Computed values

According to LAK, CsKSn2P2 (space group P3m1, #156) ((2+2) SL) has a volume of 32.9 Å3/atom.
According to PET-OMat-S (machine-learned potential), HfTaZr2Nb2N6 (space group P3m1, #156) ((1+1) SL) has a VRH shear modulus G of 105.3 GPa, a Young's modulus (Voigt–Reuss–Hill average) of 279.0 GPa, a stiffness matrix element C11 of 397.4 GPa, a stiffness matrix element C12 of 178.8 GPa, a stiffness matrix element C13 of 223.1 GPa and a stiffness matrix element C33 of 350.5 GPa.
At the GGA-PBEsol level, AlInGa2N2As2 (space group Pmm2, #25) ((1+1) SL) shows an average DOS within approximately ±0.4 eV of the Fermi level of 0.142 states/eV per atom.
At the r2SCAN+D3(BJ)-ATM level, NbW (space group Pm-3m) (1 + 1 superlattice) shows a volume of 16.7 Å3/atom.